Computed values

Crystal & Space group & Case & Theory & Remark & Substitution energy [eV] \\
\hline
Ca$_{3}$Ga$_{2}$Ge$_{4}$ & C2/m & aluminum replacing germanium (next to 1 Ga and 2 Ge), 1 in 12 & rev-vdW-DF2 & doubtful: it includes the strain energy of another functional's geometry & 0.27 \\
BaNiGa$_{2}$ & Cmcm & silver replacing nickel, 1 in 8 & BEEF-vdW & doubtful: it includes the strain energy of another functional's geometry & 0.57 \\
In$_{5}$AlN$_{3}$As$_{3}$ & Cm & silicon replacing arsenic (site 2 of 3), 1 in 9 & PET-OMAD-S (machine-learned potential) & - & 1.34 \\
Si4Ge3Sn & Cmm2 & Co substituting for Si (next to 1 Ge, 2 Si and 1 Sn), 1 in 16 & LDA & doubtful: it includes the strain energy of another functional's geometry & 1.28 \\
cesium bismuth bromide & P$\bar{3}$m1 & chlorine replacing bromine (next to 1 Bi), 1 in 18 & r2SCAN & - & -0.25 \\
GaAlP$_{2}$ & C2 & indium replacing aluminum (site 2 of 3), 1 in 9 & PBEsol & - & 0.87 \\
Ga$_{2}$AlAs$_{3}$ & R3 & tin replacing aluminum (site 1 of 2), 1 in 8 & PBEsol & doubtful & 1.47 \\
silver indium diselenide & R$\bar{3}$m & magnesium replacing silver, 1 in 7 & HSE06 & doubtful: it includes the strain energy of another functional's geometry & -2.32 \\
monoclinic zinc diarsenide & - & cadmium replacing zinc (site 1 of 2), 1 in 16 & SevenNet-0+D3(BJ) (machine-learned potential) & doubtful: it relaxed to a cell whose proportions differ from the given one's by over 8% & 0.29 \\
Mg$_{2}$Cd$_{3}$S$_{4}$Se & Imm2 & tellurium replacing sulfur (site 2 of 4), 1 in 20 & vdW-DF-cx & doubtful: it includes the strain energy of another functional's geometry & 0.95 \\
Ti$_{2}$MnIr$_{2}$NiAl$_{2}$ & P$\bar{4}$m2 & platinum replacing iridium (site 1 of 2), 1 in 8 & PBEsol & - & 0.01 \\
RhAgTe$_{4}$ & P2/m & antimony replacing silver, 1 in 4 & r2SCAN & - & 0.14 \\
chalcopyrite silver indium telluride & - & sulfur replacing tellurium, 1 in 16 & MACE-MPA-0 (machine-learned potential) & - & -0.06 \\
MgZnSn$_{2}$As$_{4}$ & I$\bar{4}$ & indium replacing tin (site 1 of 2), 1 in 10 & PBEsol & - & 0.39 \\
RuIr2NiAl4 & P4mm & Ag substituting for Ir (14-fold site), 1 in 8 & MS-PBEl & doubtful: it includes the strain energy of another functional's geometry & 2.28 \\
Hf$_{3}$Si$_{2}$ & P4/mbm & aluminum replacing silicon, 1 in 12 & r2SCAN & - & 1.21 \\